DFT results

At the r2SCAN level, TiGeO₄ in I4₁/a shows an elastic constant C44 of 25.04 GPa and a Poisson's ratio (Hill average) of 0.372.

According to PET-OMat-S (machine-learned potential), CoPt₄Ni in P4/mmm has an elastic constant C44 of 96.77 GPa, a Poisson's ratio (Hill average) of 0.323, a longitudinal speed of sound in a polycrystal of 4.258 km/s, a transverse speed of sound in a polycrystal of 2.179 km/s and an elastic Debye temperature of 300.7 K.

At the PET-OMAD-S (machine-learned potential) level, AgIn4 in I4/m shows an elastic constant C44 of 1.76 GPa and a Poisson's ratio (Hill average) of 0.451.

At the PET-OMAD-S (machine-learned potential) level, Ca₃Cu₇ZnAg in R3̄m shows an elastic constant C44 of 28.60 GPa, a highest zone-centre vibration of the computed cell of 236.5 cm⁻¹, a Poisson's ratio (Hill average) of 0.327, a longitudinal speed of sound in a polycrystal of 4.343 km/s, a transverse speed of sound in a polycrystal of 2.201 km/s and an elastic Debye temperature of 290.1 K.